Calculated properties

| Formula | Space group | Case | Theory | Mean lateral strain ε_lat [%] |
|---|---|---|---|---|
| MnFeNi6 | P4/mmm, No. 123 | ε_[001] = +1.6%, uniaxial | PBE | -0.548 |
| 2H-tin(IV) sulfide | - | ε_[1-100] = -0.5%, uniaxial | PBE+D3(BJ) | 0.151 |
| LuZn3PAs2 | P-6m2, No. 187 | ε_[0001] = +0.5%, uniaxial | LDA | -0.050 |
| NaZnP | P4/nmm, No. 129 | ε_[001] = +3%, uniaxial | PBEsol | -0.485 |
| Gd2CuO4 | I4/mmm | -1% uniaxial strain along [110] | PBEsol | 0.232 |
| w-BN | P63mc | -3% uniaxial strain along [11-20] | PBEsol | 0.291 |
| VFeC | P3m1, No. 156 | ε_[0001] = +0.8%, uniaxial | PBEsol | -0.207 |
| Si2CGe | P3m1 | -1.2% uniaxial strain along [0001] | r²SCAN | 0.224 |